r2SCAN+rVV10 predicts that Li4Pa3Se8 (space group R-3m, No. 166) has an electron density of states mass of 17 m_e, an effective density of conduction states at 300 K of 1.7e+21 per cm³, a distance to the next conduction band of its spin of 0.01 eV, a hole density of states mass of 20 m_e, an effective density of valence states at 300 K of 2.2e+21 per cm³ and a distance to the next valence band of its spin of 0.06 eV.